Calculated properties

reaction CH$_{3}$C(CH$_{3}$)N* + O* → CH$_{3}$C(CH$_{2}$)N* + OH* on the Mo(111) surface | rev-vdW-DF2 (remark: not checked against measurements) | reaction energy (each species adsorbed separately) 0.11 eV
a-InZnO (In:Zn = 2:1), H atom (neighbours Zn at 1.61 Å (which has 3 O), Zn at 1.74 Å (4 O); nearest O at 2.57 and 2.63 Å) at interstitial H (charge -1; as H on metal; nearest metals Zn at 1.6 Å, Zn at 1.7 Å, In at 3.0 Å, Zn at 3.3 Å and In at 3.4 Å) | HSE06 on r2SCAN geometries (remark: such values missed their lab check, which had only other elements; a learned potential made the glass; usually not the lowest form at this charge) | quadrupole coupling C_Q of ²H 0.055 MHz | field-gradient asymmetry η 0.62
3C-silicon carbide, hydrogen at the carbon position, +1 charge state, H relaxes to an interstitial-like position next to the vacated site | DFT (r2SCAN) | displacement of H from the lattice site 1.02 Å
gas-phase reaction SiH3(NEt2) → SiH2(NEt2) + H | PBE0-D3(BJ) | Si-H distance to the leaving ligand in the reactant 1.497 Å | total Wiberg-Mayer bond order to the leaving ligand 0.89 | relaxed force constant of the bond that breaks 264 N/m | Bader charge on the leaving ligand in the reactant -0.69 e | electronic dissociation energy to unrelaxed fragments 369 kJ/mol